O9 Sr3 Ta2 Ti1 [C2/m] | DFT-HSE06 | maximum absolute site-projected moment within Ti spheres 0.67 Bohr magnetons
Bi1 La2 Pt2 [P4/mbm] | r2SCAN+rVV10 | Fermi-level density of states 0.51 per eV per atom
Mg1 Pd2 Sb1 [P63/mmc] | DFT-r2SCAN | 4d-projected electron count per Pd site in the occupied bands 9.5 | DOS-weighted average of E − EF over occupied Pd 4d states -3.24 eV | 5s-projected electron count per Sb site in the occupied bands 1.7 | DOS-weighted average of E − EF over occupied Sb 5s states -9.90 eV | 5p-projected electron count per Sb site in the occupied bands 3.7 | DOS-weighted average of E − EF over occupied Sb 5p states -3.83 eV
KSb5S8 [Pc] | r2SCAN+rVV10 | average volume of potassium atoms by Bader partitioning 20.7 Å^3 | average volume of antimony atoms by Bader partitioning 22.9 Å^3 | average volume of sulfur atoms by Bader partitioning 28.3 Å^3
C8H24F6N7NiP [P-1] | r2SCAN+rVV10 | elastic constant C11 47.9 GPa | elastic constant C12 8.0 GPa | elastic constant C13 13.9 GPa | elastic constant C22 28.0 GPa | elastic constant C23 7.8 GPa | elastic constant C33 26.6 GPa
Mg1 S1 [P42/mnm] | DFT-r2SCAN | nearest-neighbour Mg–S distance 2.43 angstrom
ScMgPd14 [P4/mmm] | DFT-r2SCAN | volume-normalized absorption cross section of a small nanosphere in water (400–700 nm) 16 μm²/μm³ | volume-normalized absorption cross section of a small nanosphere in water (700–1350 nm) 3.8 μm²/μm³
Nb2Te3Se [P-6m2] | r2SCAN+rVV10 | Se-site Vzz -8.00 ×10²¹ V/m² | EFG asymmetry (Se) 0.00
In1 Pd1 Zn1 [I4/mmm] | DFT-r2SCAN | ρλ along the worst axis 10.7 ×10⁻¹⁶ Ω m²
Hf5Ga3 [P63/mcm] | DFT-r2SCAN | plasma frequency 2.44 eV | Fermi-surface rms average of vF 2.55 ×10⁵ m/s | ρλ 22.7 ×10⁻¹⁶ Ω m² | smallest principal plasma frequency 2.10 eV | largest intraband plasma frequency 3.00 eV | resistivity scaling figure of merit ρλ for the best axis 15.0 ×10⁻¹⁶ Ω m²
V6RhSi [Pm-3] | DFT-r2SCAN | volume-normalized absorption cross section of a small nanosphere in water (400–700 nm) 11 μm²/μm³ | volume-normalized absorption cross section of a small nanosphere in water (700–1350 nm) 2.4 μm²/μm³
Bi3 Hf1 La1 [Pbcm] | r2SCAN+rVV10 | N(EF) including spin-orbit coupling 0.43 per eV per atom
B2 Ba1 Be2 Ca1 F2 O6 [P-3c1] | r2SCAN shifted to the HSE06 gap | long-wavelength limit of the optical refractive index n∞ 1.64 | clamped-ion dielectric permittivity ε(∞) 2.67 | index of refraction at 589 nm 1.65 | static electronic birefringence 0.032 | birefringence at 589 nm 0.033 | νd 79
Ge2 Ni3 Y1 [C2/m] | DFT-r2SCAN | 4d-projected electron count per Y site in the occupied bands 2.2 | DOS-weighted average of E − EF over occupied Y 4d states -2.89 eV | 3d-projected electron count per Ni site in the occupied bands 8.9 | DOS-weighted average of E − EF over occupied Ni 3d states -2.09 eV | 4s-projected electron count per Ge site in the occupied bands 1.4 | DOS-weighted average of E − EF over occupied Ge 4s states -9.43 eV
Au1 In4 Zr5 [P4/mmm] | DFT-r2SCAN | volume 21.4 Å³/atom
Mn1 S3 Tl1 V1 [Cmcm] | DFT-r2SCAN | ΔE to next VB (same spin) 0.02 eV
Ca4 Pt5 Y1 [P4/mmm] | DFT-r2SCAN | width of the hyperbolic frequency range 0.00 eV | average interband ε₂ between 800 and 2500 nm 40
C14 SmOs2 | DFT-r2SCAN | imaginary part of the interband dielectric function at 0.5 eV 68 | imaginary part of the interband dielectric function at 0.75 eV 63 | imaginary part of the interband dielectric function at 1 eV 51 | imaginary part of the interband dielectric function at 1.25 eV 40 | imaginary part of the interband dielectric function at 1.5 eV 39 | imaginary part of the interband dielectric function at 2 eV 34
Co3 Ga2 Ti2 [R-3m] | DFT-r2SCAN | ρλ along the worst axis 32.0 ×10⁻¹⁶ Ω m²
Ca(OH)2 [P-3m1] | r2SCAN+rVV10 | energy spacing of the two uppermost valence bands 0.00 eV
Ga6 Sn1 Zn2 [P4/mmm] | DFT-r2SCAN | ρλ along the worst axis 10.2 ×10⁻¹⁶ Ω m²
ScRuRhIn [Pmmm] | DFT-r2SCAN | magnitude of e²qQ/h at the Ru site 41.0 MHz | highest NQR transition frequency for Ru 11.8 MHz | Rh-site Vzz -5.74 ×10²¹ V/m² | EFG asymmetry (Rh) 0.10 | In-site Vzz -5.93 ×10²¹ V/m² | EFG asymmetry (In) 0.78
Cd1 K2 O2 [Pbcn] | DFT-r2SCAN | elastic shear modulus 18.2 GPa | modulus of elasticity in tension 48.4 GPa | Poisson's ratio (μ) 0.33 | theoretical density 3.88 g cm⁻³ | bulk modulus (K) 45.9 GPa | A^U 0.65
Na7US6 [R3] | DFT-r2SCAN | CBM effective mass 9.90 m_0
Ca2 Ir1 N2 Ni1 [Pmmm] | DFT-r2SCAN | heat of formation -0.75 eV atom⁻¹
Ge2 Nb1 Sb2 Zr1 [P4mm] | DFT-r2SCAN | reflectance at 450 nm 55 % | reflectance at 550 nm 52 % | reflectance at 633 nm 50 % | reflectance at 650 nm 50 %
Ru1 Si2 Ti2 [P4/mbm] | DFT-r2SCAN | bulk modulus K 186 GPa
Ge7 Si9 [P1] | DFT-r2SCAN | B/G ratio 1.35 | longitudinal wave speed cL 6.77 km/s | speed of sound (transverse waves) 4.14 km/s | mean sound speed 4.57 km/s | Debye temperature 491 K | amorphous limit of the lattice thermal conductivity 1.1 W/m·K
Ag1 As1 O5 Ti1 [C2/c] | DFT-r2SCAN | electron effective mass along a direction 6° from [001] 0.74 m_0 | effective mass of electrons along the crystallographic b axis 2.2 m_0 | effective mass of conduction electrons along a direction inclined 6° to the reciprocal lattice vector a* 3.6 m_0
S2 Se1 Te1 W2 [P3m1] | DFT-HSE06 | calculated Eg^dir 0.50 eV | calculated band gap with SOC 0.17 eV | calculated direct band gap with SOC 0.23 eV
Mn2Co2NiPtAl2 [P-4m2] | DFT-r2SCAN | wavelength of the reflectance dip 440 nm | minimum reflectance of the dip 42 %
Au2 Zn7 Zr3 [R-3m] | DFT-r2SCAN | Fermi-level DOS projected onto Zr 4d orbitals (per eV per Zr atom) 1.25 | Fermi-level DOS projected onto Au 5d orbitals (per eV per Au atom) 0.086 | Fermi-level DOS projected onto Zn 3d orbitals (per eV per Zn atom) 0.014